RhCp(CO)2 adsorbed on Rh(111) precovered with 1.3 (Cp) per nm², 1.57 nm² cell
functional: rev-vdW-DF2
remark: it may split as it lands
minimum Rh-Rh bond length between adsorbate and surface: 2.67 Å
shortest interfacial C–Rh bond, adsorbate C to surface Rh: 1.93 Å
longest Rh-C bond length in the adsorbate: 2.34 Å
maximum C–C bond distance in the adsorbate: 1.44 Å
C-O bond length of the adsorbed species: 1.19 Å